Simulation summary

Compound  Symmetry  Functional  Result
Zr4Co3Ir  Pmmm  r²SCAN  states at Fermi level with spin-orbit coupling 0.59 per eV per atom; cohesive energy with spin-orbit coupling 5.81 eV/atom
scandium selenide (Sc₃Se)  No. 63  r²SCAN  states at the Fermi level per eV per atom of its element (Sc 3d) 0.81; states at the Fermi level per eV per atom of its element (Se 4p) 0.031
SrCa2Ag2  I4/mmm  r²SCAN  mean Bader charge (Sr) 1.32 e; mean Bader charge (Ca) 1.17 e; mean Bader charge (Ag) -1.83 e
BaCa₂LaRu intermetallic  No. 123  r²SCAN  states at the Fermi level per eV per atom of its element (Ba 5d) 0.79; states at the Fermi level per eV per atom of its element (Ca 3d) 0.27; states at the Fermi level per eV per atom of its element (La 5d) 0.77; states at the Fermi level per eV per atom of its element (La 4f) 0.084; states at the Fermi level per eV per atom of its element (Ru 4d) 0.40
Ba₂SrSn₂ intermetallic  No. 127  r²SCAN  states at the Fermi level 0.84 per eV per atom
zirconium iridium silicide (Zr₂IrSi)  No. 11  r²SCAN  states at the Fermi level 0.85 per eV per atom
Ca₅Sn intermetallic  No. 65  r²SCAN  field gradient Vzz (Sn) -5.45 ×10²¹ V/m²; field gradient's asymmetry (Sn) 0.08
CaIrZnSn intermetallic  No. 36  r²SCAN  field gradient Vzz (Ca) -3.46 ×10²¹ V/m²; field gradient's asymmetry (Ca) 0.92; quadrupole coupling size (Ca) 3.41 MHz; highest NQR line (Ca) 0.664 MHz; field gradient Vzz (Zn) 4.78 ×10²¹ V/m²; field gradient's asymmetry (Zn) 0.07